Relaxed structures from a DFT study of Cd on Al's site at the Al core of the 30° Shockley partial in AlP (F-43m)

They can include metastable forms and reference structures, such as a clean host or a free molecule. Learned potentials proposed many of the starting structures, and made any amorphous part.

The defect in the dipole's cell (Al287CdP288, charge -1), relaxed in r2SCAN:
576
Lattice="20.7067 -18.9869 0.9243 19.6401 18.9869 -0.847 0 0 15.4947" pbc="T T T"
P 12.067 9.085 -0.369
Al 27.741 9.87 -0.303
P 16.602 5.919 -0.202
P 23.322 5.911 -0.172
Al 18.843 6.705 -0.169
Al 25.553 6.697 -0.224
P 18.816 9.073 -0.182
P 25.519 9.068 -0.227
Al 14.32 9.875 -0.249
Al 21.052 9.859 -0.177
P 14.343 12.243 -0.226
Al 23.285 13.017 -0.171
Al 23.394 3.541 -0.117
P 21.055 12.23 -0.142
Al 16.587 13.036 -0.149
P 16.657 15.406 -0.06
P 23.312 15.389 -0.096
Al 14.695 0.403 0.036
Al 21.282 0.383 0.023
Al 18.901 16.203 -0.04
P 12.532 -0.444 0.126
Al 25.941 -2.765 0.207
P 30.402 -3.529 0.298
Al 12.556 -2.819 0.273
Al 30.507 -5.872 0.432
Al 10.359 -6.08 0.451
P 10.397 -3.753 0.455
P 8.101 -6.76 0.573
Al 5.883 -2.793 0.685
Cd 32.787 -2.726 0.788
P 5.934 -0.41 0.818
Al 3.774 0.428 0.925
P 39.809 -0.407 1.031
Al 37.58 0.387 1.097
P 33.026 -0.23 1.229
P 4.089 2.783 1.162
Al 6.363 3.554 1.225
P 6.421 5.925 1.324
Al 33.318 3.609 1.425
P 33.353 5.98 1.461
Al 8.682 6.692 1.496
Al 10.945 9.918 1.543
P 9.255 -0.592 1.614
P 11.03 2.715 1.606
P 31.075 2.964 1.587
P 13.216 5.918 1.644
Al 28.886 6.76 1.603
P 28.868 9.122 1.618
Al 13.27 3.55 1.718
P 26.675 5.924 1.706
Al 15.466 6.706 1.722
P 15.45 9.074 1.698
Al 24.404 9.854 1.718
P 24.398 12.225 1.749
P 29.022 -0.414 1.845
P 17.798 2.757 1.821
P 24.514 2.755 1.824
Al 20.035 3.544 1.833
Al 26.739 3.548 1.76
P 19.967 5.913 1.774
Al 22.203 6.699 1.765
P 22.172 9.07 1.755
Al 17.693 9.867 1.753
P 17.709 12.238 1.788
Al 19.946 13.029 1.806
Al 24.652 0.383 1.931
P 20.006 15.402 1.889
Al 22.238 16.204 1.866
P 15.721 -0.399 2.026
P 22.423 -0.408 1.963
Al 11.359 0.387 1.981
Al 17.944 0.393 1.977
P 18.091 -16.217 2.134
Al 20.32 -15.42 2.094
P 20.323 -3.561 2.099
Al 15.851 -2.769 2.131
Al 22.56 -2.775 2.101
P 20.392 -13.045 2.169
Al 22.63 -12.257 2.175
Al 15.937 -12.236 2.229
P 22.653 -9.883 2.201
Al 18.173 -9.085 2.206
Al 24.898 -9.096 2.24
P 18.15 -6.714 2.188
P 24.887 -6.724 2.211
Al 20.386 -5.93 2.169
P 13.633 -3.571 2.231
P 27.067 -3.556 2.191
Al 29.319 -2.744 2.193
Al 31.074 0.684 2.172
P 15.942 -9.865 2.252
Al 13.675 -5.944 2.271
Al 27.135 -5.925 2.272
Al 9.226 -2.897 2.306
P 29.411 -9.909 2.375
Al 11.468 -9.109 2.381
P 11.454 -6.745 2.412
P 31.672 -6.684 2.405
Al 6.982 -5.979 2.52
Al 33.943 -5.922 2.641
P 7.001 -3.613 2.571
Al 7.244 0.398 2.626
P 34.062 -3.596 2.818
Al 36.267 -2.792 2.839
P 2.751 -0.406 2.873
Al 0.535 0.401 2.929
P 36.472 -0.412 3.019
Al 34.256 0.405 3.118
P 7.545 2.719 3.146
P 34.405 2.794 3.343
Al 32.239 6.748 3.417
Al 9.825 3.465 3.479
P 9.82 5.857 3.461
P 29.989 6.045 3.541
P 12.067 9.081 3.503
Al 30.029 3.693 3.559
Al 12.065 6.698 3.558
Al 25.557 6.708 3.646
P 25.527 9.08 3.644
Al 14.324 9.859 3.632
Al 27.751 9.884 3.568
P 14.406 2.753 3.693
P 27.854 2.76 3.69
Al 16.658 3.542 3.74
P 16.597 5.91 3.672
P 23.327 5.916 3.699
Al 18.84 6.7 3.705
P 18.819 9.071 3.69
Al 21.056 9.862 3.696
P 14.348 12.222 3.659
P 21.069 12.236 3.73
Al 16.589 13.029 3.731
Al 23.302 13.029 3.701
Al 27.977 0.368 3.811
P 21.165 2.754 3.777
Al 23.393 3.545 3.752
P 16.68 15.399 3.842
P 23.362 15.407 3.774
Al 18.91 16.201 3.849
P 19.086 -0.406 3.907
P 25.744 -0.404 3.898
Al 14.538 0.394 3.93
Al 21.305 0.387 3.888
P 21.434 -16.21 4.024
Al 23.678 -15.413 4.031
Al 19.203 -2.773 4.029
P 12.278 -0.408 4.047
Al 16.982 -15.412 4.088
P 23.753 -13.041 4.115
Al 19.275 -12.249 4.113
P 19.291 -9.875 4.14
Al 21.528 -9.089 4.134
P 21.51 -6.718 4.114
Al 17.032 -5.933 4.127
Al 23.753 -5.933 4.135
P 16.977 -3.564 4.063
P 23.687 -3.564 4.063
Al 25.927 -2.767 4.093
P 17.045 -13.034 4.152
Al 26.003 -12.253 4.175
P 26.037 -9.876 4.189
Al 14.826 -9.091 4.201
P 14.806 -6.724 4.191
P 28.302 -6.694 4.232
P 30.583 -3.453 4.203
Al 12.492 -2.774 4.152
P 12.601 -9.88 4.288
Al 28.289 -9.08 4.286
Al 10.306 -5.918 4.332
Al 30.554 -5.847 4.309
P 10.258 -3.51 4.343
P 8.095 -6.735 4.446
Al 5.959 -2.79 4.553
P 6.229 -0.414 4.644
Al 32.894 -2.754 4.659
Al 3.961 0.396 4.771
Al 31.125 0.656 4.766
P 39.757 -0.407 4.919
Al 37.536 0.395 4.983
P 4.121 2.766 5.027
P 33.193 -0.417 5.077
Al 6.383 3.545 5.081
P 6.431 5.92 5.185
Al 33.339 3.634 5.297
P 33.358 5.996 5.342
Al 8.687 6.694 5.362
Al 10.947 9.91 5.416
P 10.985 2.685 5.506
P 31.13 2.915 5.469
P 13.204 5.899 5.521
Al 28.877 6.774 5.489
P 28.864 9.132 5.496
Al 13.246 3.523 5.602
Al 26.726 3.553 5.612
P 19.97 5.912 5.646
P 26.669 5.929 5.578
Al 15.46 6.689 5.598
Al 22.205 6.697 5.636
P 15.452 9.057 5.575
P 22.172 9.067 5.628
Al 24.404 9.85 5.591
Al 17.695 9.857 5.626
P 24.394 12.219 5.627
P 17.804 2.755 5.691
P 24.503 2.758 5.695
Al 20.039 3.544 5.704
P 17.717 12.228 5.66
Al 19.954 13.025 5.676
Al 22.253 16.209 5.729
P 15.738 -0.406 5.836
P 22.402 -0.409 5.846
P 29.182 -0.354 5.752
Al 17.956 0.391 5.818
Al 24.623 0.387 5.814
P 20.026 15.398 5.762
P 18.084 -16.213 6.01
Al 20.316 -15.416 5.97
P 20.39 -13.041 6.043
Al 22.628 -12.246 6.05
Al 20.384 -5.931 6.046
P 20.319 -3.562 5.981
Al 15.85 -2.774 5.987
Al 22.553 -2.775 5.98
Al 15.944 -12.231 6.104
P 15.943 -9.862 6.133
P 22.658 -9.873 6.074
Al 18.175 -9.084 6.083
Al 24.905 -9.085 6.115
P 18.149 -6.713 6.068
P 24.902 -6.711 6.084
Al 13.678 -5.95 6.127
Al 27.152 -5.909 6.145
P 13.634 -3.58 6.062
P 27.12 -3.534 6.051
Al 29.376 -2.699 6.076
Al 11.236 0.376 6.066
P 29.413 -9.906 6.245
Al 11.467 -9.113 6.222
P 11.456 -6.751 6.216
P 31.67 -6.69 6.285
Al 6.978 -5.99 6.407
Al 9.198 -2.892 6.407
Al 33.933 -5.93 6.503
P 6.979 -3.628 6.484
P 33.977 -3.558 6.626
Al 36.244 -2.776 6.696
P 2.778 -0.398 6.677
Al 7.119 0.42 6.716
Al 0.556 0.403 6.759
P 36.428 -0.403 6.922
Al 34.2 0.412 7.042
P 7.506 2.756 7.041
P 9.207 -0.582 7.086
P 34.397 2.788 7.214
P 9.813 5.872 7.336
Al 32.23 6.76 7.293
Al 9.802 3.485 7.366
Al 30.011 3.638 7.402
P 29.995 6.004 7.402
Al 12.063 6.7 7.432
P 12.068 9.084 7.377
Al 27.74 9.872 7.447
P 16.606 5.911 7.544
Al 25.551 6.698 7.524
P 25.519 9.069 7.521
Al 14.324 9.865 7.495
P 14.35 12.237 7.517
Al 27.989 0.412 7.635
P 14.431 2.755 7.563
P 27.825 2.781 7.553
Al 16.671 3.549 7.61
Al 23.391 3.542 7.63
P 23.321 5.913 7.576
Al 18.846 6.7 7.577
P 18.821 9.068 7.565
Al 21.056 9.856 7.57
P 21.061 12.227 7.605
Al 16.598 13.028 7.597
Al 23.29 13.016 7.576
P 25.765 -0.397 7.745
P 21.16 2.753 7.654
P 16.668 15.4 7.69
P 23.321 15.387 7.652
Al 18.914 16.204 7.71
P 19.05 -0.402 7.787
Al 14.695 0.402 7.783
Al 21.28 0.385 7.769
P 21.442 -16.21 7.89
Al 23.688 -15.414 7.892
P 16.955 -3.558 7.939
P 23.705 -3.559 7.928
Al 19.184 -2.77 7.902
P 12.532 -0.445 7.874
Al 16.982 -15.42 7.966
P 17.043 -13.041 8.028
P 23.756 -13.042 7.979
Al 19.274 -12.252 7.989
Al 26.008 -12.263 8.043
P 19.293 -9.877 8.014
Al 21.531 -9.089 8.009
P 21.517 -6.718 7.986
Al 17.02 -5.929 8.002
Al 23.759 -5.929 8.006
Al 12.556 -2.82 8.02
Al 25.952 -2.76 7.953
P 26.037 -9.884 8.061
Al 14.814 -9.086 8.076
P 14.788 -6.715 8.068
P 28.298 -6.701 8.108
P 30.561 -3.469 8.093
P 12.58 -9.856 8.164
Al 28.289 -9.087 8.161
Al 10.358 -6.079 8.198
Al 30.548 -5.861 8.194
P 10.397 -3.753 8.202
P 8.1 -6.758 8.322
Al 5.89 -2.793 8.432
Al 32.836 -2.723 8.538
P 5.936 -0.409 8.566
Al 3.777 0.429 8.673
P 39.81 -0.406 8.778
Al 37.583 0.39 8.844
P 33.006 -0.366 8.938
P 4.09 2.785 8.91
Al 6.364 3.555 8.972
P 6.421 5.926 9.071
Al 33.314 3.61 9.172
P 33.349 5.978 9.208
Al 8.682 6.692 9.243
P 31.086 2.92 9.327
Al 10.946 9.904 9.293
P 9.255 -0.592 9.362
P 11.03 2.714 9.353
P 13.216 5.915 9.39
Al 28.883 6.759 9.353
P 15.457 9.062 9.437
P 28.867 9.121 9.368
Al 13.271 3.547 9.465
Al 26.735 3.549 9.507
P 19.967 5.912 9.523
P 26.672 5.925 9.455
Al 15.469 6.697 9.466
Al 22.203 6.699 9.513
P 22.172 9.069 9.505
Al 17.697 9.861 9.498
Al 24.404 9.854 9.466
P 17.716 12.232 9.533
P 24.399 12.225 9.498
P 29.003 -0.42 9.594
P 17.798 2.756 9.57
P 24.51 2.756 9.571
Al 20.035 3.544 9.581
Al 19.953 13.026 9.551
P 20.019 15.398 9.632
Al 22.247 16.204 9.612
P 22.419 -0.408 9.708
Al 11.36 0.386 9.728
Al 17.944 0.392 9.726
Al 24.646 0.386 9.676
Al 20.323 -15.419 9.842
P 20.319 -3.562 9.843
Al 22.553 -2.775 9.841
P 15.72 -0.4 9.774
P 18.093 -16.218 9.882
P 20.391 -13.045 9.916
Al 22.631 -12.256 9.922
P 22.655 -9.882 9.948
P 18.148 -6.717 9.934
Al 20.383 -5.932 9.914
P 27.092 -3.557 9.927
Al 15.849 -2.769 9.879
Al 31.064 0.641 9.927
Al 15.936 -12.24 9.977
P 15.94 -9.87 9.999
Al 18.171 -9.088 9.952
Al 24.901 -9.094 9.988
P 24.892 -6.722 9.957
Al 13.674 -5.944 10.018
Al 27.14 -5.926 10.023
P 13.632 -3.571 9.979
Al 29.341 -2.737 9.967
P 29.411 -9.908 10.123
Al 11.466 -9.107 10.129
Al 9.227 -2.897 10.054
P 11.453 -6.744 10.16
P 31.671 -6.696 10.163
Al 6.982 -5.978 10.269
P 7.003 -3.612 10.321
Al 33.935 -5.938 10.369
P 33.985 -3.567 10.441
Al 7.244 0.397 10.374
Al 36.253 -2.787 10.558
P 2.751 -0.406 10.619
Al 0.535 0.401 10.678
P 36.463 -0.416 10.76
Al 34.235 0.355 10.873
P 7.544 2.718 10.893
P 34.391 2.755 11.074
Al 9.825 3.464 11.226
P 9.819 5.855 11.207
Al 32.236 6.746 11.163
Al 30.034 3.671 11.3
P 29.991 6.027 11.282
Al 12.065 6.693 11.306
P 12.067 9.074 11.251
Al 27.75 9.885 11.316
P 14.406 2.753 11.442
P 27.852 2.756 11.435
P 16.596 5.91 11.421
P 23.326 5.916 11.448
Al 25.555 6.708 11.395
P 18.818 9.071 11.439
P 25.525 9.08 11.393
Al 14.325 9.852 11.361
Al 21.056 9.862 11.445
P 14.352 12.212 11.375
Al 23.301 13.028 11.45
P 21.163 2.754 11.525
Al 16.658 3.542 11.489
Al 23.391 3.544 11.501
Al 18.839 6.7 11.453
P 21.069 12.235 11.479
Al 16.589 13.028 11.47
P 23.362 15.407 11.523
P 25.733 -0.409 11.641
Al 21.304 0.386 11.636
Al 27.962 0.366 11.566
P 16.672 15.399 11.557
Al 18.904 16.2 11.577
P 19.085 -0.407 11.655
Al 14.539 0.394 11.678
P 21.435 -16.211 11.772
Al 16.971 -15.43 11.833
Al 23.679 -15.414 11.779
P 16.976 -3.565 11.81
P 23.677 -3.569 11.797
Al 19.202 -2.774 11.775
Al 25.915 -2.772 11.823
P 12.278 -0.408 11.795
P 17.037 -13.048 11.899
P 23.752 -13.042 11.862
Al 19.269 -12.257 11.861
Al 26.002 -12.255 11.923
P 19.286 -9.881 11.887
P 26.035 -9.879 11.937
Al 14.825 -9.094 11.948
Al 21.524 -9.094 11.881
P 14.805 -6.726 11.938
P 21.506 -6.723 11.859
Al 17.031 -5.934 11.874
Al 23.749 -5.938 11.879
Al 12.492 -2.774 11.9
P 12.599 -9.882 12.034
Al 28.288 -9.085 12.038
P 28.298 -6.7 11.982
P 30.571 -3.46 11.963
Al 10.305 -5.918 12.081
Al 30.55 -5.857 12.071
P 10.259 -3.509 12.092
P 8.094 -6.734 12.195
Al 5.959 -2.791 12.302
Al 32.886 -2.767 12.395
P 6.229 -0.414 12.391
Al 3.96 0.394 12.518
Al 31.127 0.628 12.522
P 39.748 -0.409 12.661
Al 37.525 0.388 12.741
P 33.194 -0.436 12.844
P 4.12 2.764 12.775
Al 6.381 3.542 12.829
P 6.428 5.916 12.933
Al 33.336 3.623 13.034
P 33.355 5.988 13.082
Al 8.685 6.688 13.109
P 31.129 2.893 13.214
Al 28.878 6.769 13.23
P 28.865 9.128 13.24
Al 10.943 9.906 13.163
P 10.985 2.685 13.254
Al 13.246 3.524 13.35
P 13.204 5.899 13.27
P 26.669 5.927 13.324
Al 15.457 6.697 13.344
P 15.446 9.067 13.318
Al 24.402 9.85 13.34
P 17.803 2.757 13.44
P 24.504 2.755 13.442
Al 26.727 3.551 13.36
P 19.969 5.913 13.395
Al 22.204 6.698 13.385
P 22.17 9.068 13.378
Al 17.69 9.862 13.372
P 17.71 12.233 13.406
P 24.393 12.219 13.376
Al 19.947 13.028 13.422
P 29.169 -0.37 13.492
Al 20.039 3.544 13.453
P 20.012 15.401 13.501
Al 22.243 16.208 13.474
P 15.738 -0.406 13.584
P 22.401 -0.411 13.593
Al 17.956 0.392 13.567
Al 24.621 0.383 13.563
Al 20.311 -15.42 13.716
P 20.318 -3.563 13.726
Al 15.852 -2.774 13.735
Al 22.553 -2.778 13.724
P 18.08 -16.219 13.755
P 20.386 -13.045 13.79
Al 22.624 -12.251 13.796
P 22.651 -9.879 13.82
Al 18.173 -9.086 13.829
P 18.148 -6.716 13.814
P 24.889 -6.721 13.829
Al 20.383 -5.933 13.792
P 13.635 -3.58 13.81
P 27.069 -3.548 13.777
Al 29.316 -2.726 13.824
Al 11.236 0.376 13.814
Al 15.941 -12.236 13.851
P 15.941 -9.865 13.879
Al 24.897 -9.093 13.863
Al 13.678 -5.95 13.874
Al 27.137 -5.92 13.894
P 29.409 -9.915 13.994
Al 11.467 -9.114 13.97
P 11.456 -6.752 13.964
P 31.669 -6.701 14.035
Al 6.976 -5.99 14.155
Al 33.945 -5.948 14.225
P 6.978 -3.628 14.234
P 34.032 -3.624 14.247
Al 9.197 -2.892 14.155
Al 36.232 -2.792 14.42
P 2.774 -0.399 14.423
Al 0.55 0.399 14.505
Al 7.118 0.419 14.464
P 36.419 -0.412 14.672
P 9.206 -0.582 14.833
Al 34.2 0.433 14.818
P 7.505 2.754 14.79
P 34.406 2.81 14.949
Al 32.233 6.756 15.038
Al 9.802 3.485 15.114
Al 30.008 3.641 15.145
P 9.812 5.871 15.084
P 29.996 6.006 15.143
Al 12.062 6.703 15.181
P 14.431 2.757 15.311
P 27.826 2.777 15.298
Al 27.995 0.407 15.386
P 21.162 2.752 15.402
Al 16.67 3.554 15.358
P 19.052 -0.403 15.536
P 25.767 -0.4 15.492
P 21.437 -16.214 15.636
Al 23.683 -15.42 15.639
Al 16.985 -15.41 15.71
P 23.75 -13.049 15.726
Al 19.275 -12.249 15.737
P 21.514 -6.719 15.734
Al 17.021 -5.929 15.749
P 16.959 -3.558 15.686
P 23.697 -3.562 15.676
Al 19.189 -2.771 15.651
P 17.046 -13.033 15.775
Al 26.001 -12.273 15.79
P 19.293 -9.875 15.761
P 26.024 -9.899 15.808
Al 14.815 -9.086 15.823
Al 21.53 -9.09 15.757
P 14.789 -6.715 15.815
Al 23.756 -5.932 15.754
P 12.581 -9.859 15.909
Al 28.272 -9.107 15.908
P 28.269 -6.735 15.853
